First-principles data

When the reaction SiH3CH3(g) → SiH2CH3* + H* (dissociative adsorption) at the two atoms of one dimer (bare Si and bare Si) on clean strained-Si (001) surface (2×1, −3.0% in-plane strain) (cell cross-section 2.22 nm² parallel to the surface) is calculated with transition-state theory on r2SCAN+rVV10 (remark: this method missed its lab check on barriers), the log10 of the rate constant of crossing the barrier in s⁻¹ (from the adsorbed state, 800 °C) is 10.9 and the log10 of the rate constant of crossing the barrier in s⁻¹ (from the adsorbed state, 1000 °C) is 11.1.